{"compound": "Ta", "space_group": "Im-3m, cubic", "system": "0° (screw) 1/2⟨111⟩ dislocation, slip vector 1/2⟨111⟩, line sense along ⟨111⟩, arrayed dipoles with a core-to-core spacing of 25 Å", "method": "RPBE on PBEsol geometries", "remark": "not checked against measurements", "line energy (core and elastic parts) [eV/Å]": 0.579}
{"compound": "BAs", "space_group": "F-43m, cubic", "system": "30° Shockley partials, Burgers vector 1/6⟨112⟩, line along ⟨110⟩, glide plane (111), core structure: shuffle set, without the glide set's core column, dipole array with cores 16 Å apart", "method": "HSE06 on r²SCAN geometries", "remark": "not checked against measurements", "line energy (core, elastic and stacking fault parts, mean of the As and B cores) [eV/Å]": 1.382}